Computed values

At the LAK on r2SCAN geometries level, an O atom (bonded to 2 Ga and 1 Zn; 3.53 Å from the defect) at interstitial H (charge +1; as a hydroxyl; nearest metals Zn at 2.7 Å, Zn at 2.7 Å, Zn at 2.7 Å, Zn at 3.5 Å and In at 3.8 Å) in amorphous InGaZnO4 with a low mass density of 5.24 g cm⁻³ (remark: such values missed their lab check; a learned potential made the glass) shows a quadrupole coupling C_Q of ¹⁷O of 5.47 MHz.